{"compound": "pristine NiSi(010) in the Pnma setting with b as the smallest lattice parameter", "system": "Cl atom (bonded to Si, and to Ni of the surface; one of 2 alike) of intact adsorbed SiCl4, coverage 0.89 per nm²", "method": "PBEsol ΔSCF on r²SCAN+rVV10 geometries", "remark": "its lab check passed, but had no case like this; the thin slab distorts; the surface is metastable, as it has a lower form; at best metastable, as a reacted form is lower", "BE(Cl 2p3/2) relative to the Fermi edge with single-line experimental calibration [eV]": 198.50}
{"compound": "cubic wolfram (W)", "space_group": "Im-3m", "system": "Re substituting for W at the (112) coherent twin boundary", "method": "RPBE on r²SCAN geometries", "remark": "not checked against measurements", "E_seg at the site nearest the fault plane, negative for binding [eV]": -0.153, "minimum segregation energy among sites near the fault, negative if attractive [eV]": -0.219}
{"compound": "gas-phase dissociation LaEtCl2 → LaEtCl + Cl", "method": "r²SCAN-D4//ωB97X-D3(BJ)", "remark": "not checked against measurements", "D_0 [eV]": 5.32}
{"compound": "gas-phase dissociative ionization e⁻ + SiMe2(OMe) → SiMe2⁺ + OCH3 + 2 e⁻", "method": "PBE0-D3(BJ)//ωB97X-D3(BJ)", "remark": "not checked against measurements", "0 K thermochemical threshold energy [eV]": 11.31}
{"compound": "a 5-layer stack of WS2 in AbA BcB CbC BcB CaC stacking", "system": "sites lettered from the bottom, anions in capitals", "method": "r²SCAN+rVV10", "remark": "not checked against measurements", "mean on-site electrostatic potential of layer 5 with respect to that of layer 4 (layers labeled from the bottom) [mV]": -60.8, "transferred electron density Δn from layer 4 (lower) to layer 5 (upper) [×10¹² cm⁻²]": 1.72}
{"compound": "one Br atom on free-standing monolayer h-BN with a divacancy", "method": "HSE06-D3(BJ) on r²SCAN+rVV10 geometries", "remark": "r2SCAN+rVV10 missed the one such barrier measured; bonds of the sheet break open; partly strain, at r2SCAN+rVV10's lattice constant", "ETS for permeation (relative to the free atom) [eV]": -2.94, "energy relative to ½ Br2 (at the transition state for passing through) [eV]": -1.79, "energy relative to an adatom on the pristine sheet (at the transition state for passing through) [eV]": -2.52}
{"compound": "theta-CuAl2", "space_group": "I4/mcm", "system": "Hf on Al's site", "method": "DFT-PBEsol", "remark": "not checked against measurements", "lowest eigenvalue of the elastic dipole tensor (positive for lattice expansion) [eV]": -0.4, "P2, elastic dipole tensor eigenvalue with P1 ≤ P2 ≤ P3 (positive for expansion) [eV]": 3.6, "maximum eigenvalue of the elastic dipole tensor Pij (positive = expansive) [eV]": 6.2}
{"compound": "Mo", "space_group": "Im-3m", "system": "Zr on Mo's site at the 1/2⟨111⟩ edge dislocation, Burgers vector 1/2⟨111⟩, line along ⟨112⟩, glide plane (110), one defect per 7.7 Å of line", "method": "DFT-PBEsol", "remark": "the same calculation in r2SCAN missed its lab check in other metals", "defect–dislocation binding energy, positive for attraction [eV]": 0.94}
{"compound": "SiH4/Co(0001) adsorption system", "method": "r²SCAN+rVV10//rev-vdW-DF2", "remark": "the same calculation in rev-vdW-DF2 missed its lab check; some starts fell apart, so it may be short-lived", "adsorption energy ΔE_ads (exothermic negative) [eV]": -2.02}
{"compound": "gas-phase dissociative electron attachment e⁻ + YEtCl2 → YCl2⁻ + C2H5", "method": "B2GP-PLYP-D3(BJ)//ωB97X-D3(BJ)", "remark": "not checked against measurements", "0 K thermochemical threshold energy [eV]": 1.19}
{"compound": "low-density a-InGaZnO4 (ρ = 5.24 g/cm³)", "system": "H atom (of a hydroxyl; nearest O at 0.964 and 2.64 Å; its O has Ga at 1.95 Å (which has 5 O), In at 2.28 Å (6 O)) at interstitial H (charge -1; as a hydroxyl; nearest metals Ga at 2.4 Å, Zn at 2.8 Å, In at 2.9 Å, Ga at 3.0 Å and Ga at 3.2 Å)", "method": "DFT-r2SCAN", "remark": "such values missed their lab check, which had only other elements; a learned potential made the glass; it may ionize in a larger cell; metals trap two of the electrons, and in HSE06 such forms are almost never as stable as charge +1; includes a lasting rearrangement of the glass", "²H quadrupolar coupling constant (C_Q) [MHz]": 0.309, "quadrupolar asymmetry parameter ηQ": 0.05}
{"compound": "amorphous Si-O-C network in which 9% of the atoms are C and none are H (model stoichiometry Si42C10O64)", "system": "one Kr atom, at one cell's lowest site, centred 3.46 Å from the nearest atom of the undisturbed glass, closest contacts Kr to O 3.47 Å and Kr to O 3.61 Å, at rest", "method": "r²SCAN+rVV10", "remark": "the glass is a bond-switching model", "highest harmonic vibrational wavenumber of the guest in the rigid glass [cm⁻¹]": 30, "2nd highest harmonic normal-mode frequency of the gas species with the glass network fixed [cm⁻¹]": 20, "harmonic wavenumber ν̃ of the 3rd highest guest mode in a rigid glass matrix [cm⁻¹]": 10}
{"compound": "GaN (wurtzite), Nd content 16.7% of cation sites", "system": "stress-free, one quasi-random Ga40Nd8N48 cell, uniform polarization reversal through the layered hexagonal structure", "method": "DFT-PBEsol", "remark": "the same calculation in r2SCAN+rVV10 missed its lab check; real films switch at far lower fields", "intrinsic coercive field for forward switching, from the steepest slope of the energy path [MV/cm]": 29.8, "ideal coercive field from the steepest point of the switching energy profile, backward [MV/cm]": 29.4}
{"compound": "gaseous WOF", "method": "ωB97M-V//PBE0-D3(BJ)", "spin multiplicity (2S + 1) of the lowest-energy spin state": 4}
{"compound": "Si-rich antiphase boundary on (1 1 1) with displacement vector 1/2[1 0 0] in fluorite CoSi2", "method": "DFT-r2SCAN", "excess volume per area (against the perfect crystal with as many atoms) [Å]": 0.42, "d_min(Si-Si) [angstrom]": 2.63, "minimum Si-Co internuclear distance [angstrom]": 2.20, "d_min(Co-Co) [angstrom]": 3.75}
{"compound": "rock-salt TaC", "space_group": "Fm-3m", "system": "Cr on Ta's site", "method": "DFT-PBEsol", "remark": "not checked against measurements", "trace of the relaxation volume tensor [Å³]": -3.5, "local moment of the impurity atom [μ_B]": 1.7, "change in total magnetic moment due to the defect [μ_B]": 1.6, "dE_f/dε for biaxial strain in the (001) plane, tension positive [meV/%]": 126, "dE_f/dε (uniaxial stress ∥ [100], tensile ε > 0) [meV/%]": 54}
{"compound": "surface dissociation step IrF6* + * → IrF5* + F* on Al/Ir-terminated IrAl(110)", "method": "harmonic transition-state theory on rev-vdW-DF2", "remark": "this method missed its lab check on barriers; the surface itself rearranges; it probably has a faster way to split", "base-10 logarithm of the forward reaction rate constant in s⁻¹ at 200 °C": 12.5, "base-10 logarithm of the forward reaction rate constant in s⁻¹ at 300 °C": 12.6, "base-10 logarithm of the forward reaction rate constant in s⁻¹ at 400 °C": 12.6, "log10 of the reverse rate coefficient in s⁻¹ per surface site at 300 °C, for unit coverages of the reacting species": -6.5, "log10 of the fraction of gas-phase collisions with the surface that lead to reaction at 300 °C": 0.0}
{"compound": "wurtzite gallium(III) nitride", "space_group": "P6_3mc", "system": "nitrogen–hydrogen defect pair (N_{i}–H_{i}), in its lowest form at each charge", "method": "DD-r²SCAN", "remark": "not checked against measurements", "relaxation volume of the defect with charge 0 [Å³]": 13.4, "slope of the defect formation energy versus biaxial strain in the (001) plane (tensile positive) for charge state 0 [meV/%]": -302, "dE_f/dε for uniaxial stress ∥ [100] (ε > 0 in tension, q = 0, min. over orientations) [meV/%]": -142, "strain sensitivity of the defect formation energy under [100] uniaxial tensile stress, signed maximum over orientations (q = 0) [meV/%]": -29}
{"compound": "ion-pair production in the gas phase (e + TaOF → TaF⁺ + O⁻ + e)", "method": "ωB97M-V//ωB97X-D3(BJ)", "remark": "not checked against measurements; spin-contaminated", "0 K thermochemical threshold energy [eV]": 13.94}
{"compound": "aniline adsorbed on bare monoclinic HfO2(001)", "system": "coverage 0.95 per nm², intact", "method": "r²SCAN+rVV10", "remark": "the surface is metastable, as it has a lower form", "shortest bond length between an N atom of the adsorbate and an Hf atom of the surface [angstrom]": 2.37, "shortest H···O hydrogen-bond distance (adsorbate N-H donor) [angstrom]": 2.15, "largest C-N bond length change upon adsorption [angstrom]": 0.051, "largest N-H bond length change upon adsorption [angstrom]": 0.017}
{"compound": "NH2/NH-terminated amorphous Si3N4 (4.3 NH2/nm², 4.3 NH/nm²)", "system": "reaction Mo(CO)6 → Mo(CO)5* + CO at a full inhibitor layer of acetic acid (bound by AcOH + NH2* → C2H3O2* + NH3; 4.3 per nm²), less one molecule per cell,, 1.16 nm² cell, gas at 10 Pa", "method": "transition-state theory on rev-vdW-DF2//r²SCAN+rVV10", "remark": "not checked against measurements; its edge-sharing tetrahedra may be unusually reactive; one patch of a glass that a learned potential made; the slab has a lower form; with estimated vibrations", "base-10 logarithm of the per-site net rate in s⁻¹ at 150 °C, assuming no competing reactions": -10.9, "base-10 logarithm of the per-site net rate in s⁻¹ at 250 °C, assuming no competing reactions": -8.9, "base-10 logarithm of the per-site net rate in s⁻¹ at 350 °C, assuming no competing reactions": -7.5}
{"compound": "bare Ru(0001)", "system": "tetrakis(dimethylamido)hafnium adsorbed on a full inhibitor layer of hexanethiol (bound by HexSH → C6H13S* + ½ H2; 5.7 per nm²), less one molecule per cell,, 1.57 nm² cell", "method": "transition-state theory on rev-vdW-DF2//r²SCAN+rVV10", "remark": "not checked against measurements; with estimated vibrations", "log10 of the molecular desorption rate constant in s⁻¹ at 150 °C": 12.7}
{"compound": "amorphous HfO2/amorphous In2O3 heterostructure", "system": "added N atom (bonded to 2 O at 1.40 Å and 1 Hf at 2.05 Å; 0.8 Å into the amorphous In2O3 from the interface) at an O vacancy with added NH (charge +4; 1.3 Å into the amorphous In2O3 from the interface) in a stack", "method": "PBEsol ΔSCF on HSE06 geometries", "remark": "atoms' shifts narrowly missed their lab check; one small model of the interface; includes a wider rearrangement of the stack; atoms move off their sites; the passivant doesn't stay bonded at the defect", "N 1s core-level binding energy referenced to the a-In2O3 VBM (calibrated against one experimental line) [eV]": 399.24}
{"compound": "dangling-bond center Ga2Al≡As• near the interface between Al2O3 and an As-terminated GaAs(001) substrate", "system": "1.0 Å into the GaAs from interface 2, the lower As-terminated (001) face of GaAs against Al2O3", "method": "DFT-r2SCAN", "remark": "one site in one model; shallow levels aren't counted", "stable charge state at the VBM of GaAs [e]": 1, "favored charge state under n-type-limit conditions, EF = EC of GaAs [e]": -1}
{"compound": "amorphous HfO2 on amorphous InGa3Zn2O8", "system": "Ga atom (bonded to 3 O at 1.82 to 1.84 Å and 1 N at 1.86 Å; bonded to the added N; 6.8 Å into the amorphous InGa3Zn2O8 from the interface) at an O vacancy with added N (charge -1; 6.2 Å into the amorphous InGa3Zn2O8 from the interface) in a stack", "method": "r²SCAN ΔSCF on HSE06 geometries", "remark": "atoms' shifts narrowly missed their lab check; one small model of the interface; includes a wider rearrangement of the stack", "ΔBE(Ga 2p) vs. the interior mean of defect-free amorphous InGa3Zn2O8 [eV]": -0.83}
{"compound": "4H-carborundum", "system": "iridium substituting for silicon, 4H polytype, hexagonal (h) Si site, charge +1, no free-carrier scattering, 1e20 defects/cm³", "method": "HSE06 (partly with r²SCAN force constants) + T-matrix and Boltzmann transport", "remark": "the same calculation in r2SCAN missed its lab check on dopants that give free carriers; the defect's scattering is probably a little low; from a small supercell, whose images affect the defect strongly", "300 K lattice thermal conductivity k⊥c [W/(m·K)]": 151, "lattice thermal conductivity along the c axis at room temperature [W/(m·K)]": 132}
{"compound": "gas-phase reaction Al(C2H5)Cl2 → AlCl2 + C2H5", "method": "ωB97M-V//PBE0-D3(BJ)", "remark": "not checked against measurements", "ΔrH(298 K) [kJ/mol]": 334.4}
{"compound": "amorphous Ga-Zn-O with Ga:Zn = 1:5", "system": "Ga atom (neighbours O at 1.87, 1.95 and 1.97 Å; H at 1.77 Å; nearest metal Zn at 2.71 Å; 1.63 Å from the defect) with the most spin in its sphere at an O vacancy holding one H (charge 0; as H on metal; the missing O was bonded to 1 Ga and 3 Zn; nearest metals Ga at 1.6 Å, Zn at 2.0 Å, Zn at 2.1 Å, Zn at 2.8 Å and Ga at 3.2 Å)", "method": "DFT-r2SCAN", "remark": "a learned potential made the glass; this form is never the stable one in HSE06", "s-orbital spin population in the atom's PAW sphere [electrons]": 0.061, "p-orbital spin population in the atom's PAW sphere [electrons]": 0.070, "d spin density integrated over the atom's PAW sphere [electrons]": 0.013}
{"compound": "dried amorphous SiO2 surface with strained, exposed Si and a free OH density of 1.4 nm⁻²", "system": "O atom (in C2H4O; bonded to C, and to Si of the surface) of reacted MeCHO (inserted into a surface Si-O bond), coverage 0.69 per nm²", "method": "r²SCAN ΔSCF on r²SCAN+rVV10 geometries", "remark": "its lab check passed, but had no case like this; one small patch, and a learned potential made the glass; the surface is metastable, as it has a lower form; other products may be lower", "oxygen 1s ionisation energy referred to the adsorbate-free surface's vacuum level after calibration against a single measured line [eV]": 537.97, "O 1s chemical shift referenced to the substrate's own O 1s line [eV]": -0.20, "initial-state component of the O 1s binding energy shift with respect to the substrate line [eV]": -0.02, "ΔBE_final(O 1s) vs. substrate peak [eV]": -0.18}
{"compound": "hexagonal rhenium (Re)", "space_group": "P6_3/mmc", "system": "cobalt diffusion via vacancies, on Re's site, paired with a vacancy of Re", "method": "DFT-r2SCAN", "QTAIM charge of Co in the ground-state configuration [e]": -0.12, "magnetic moment of Co in the lowest-energy state [μ_B]": 0.0, "relaxation volume in the lowest-energy state [Å³]": -9.0, "shortest Co-Re distance in the lowest-energy state [angstrom]": 2.67}
{"compound": "Sb/1H-MoS2 free-standing monolayer with one S2 double vacancy, both S atoms of a column removed (one Sb atom)", "method": "rev-vdW-DF2 on r²SCAN+rVV10 geometries", "remark": "the same calculation in r2SCAN+rVV10 missed its lab check", "adsorption energy at the most stable site, relative to the isolated atom (positive = bound) [eV]": 3.03, "energy at the penetration transition state, referenced to the free atom [eV]": 0.68, "energy change from an adatom on the pristine sheet to the most stable site [eV]": -2.54, "energy at the through-sheet saddle point with respect to an adatom on the defect-free sheet [eV]": 1.17}
{"compound": "gas-phase reaction [ZnH(SMe)]2 → 2 ZnH(SMe)", "method": "PBE0-D3(BJ)", "remark": "not checked against measurements", "298 K dissociation enthalpy [kJ/mol]": 118.8, "ΔS_rxn at 298 K and 1 bar [J/(mol K)]": 172}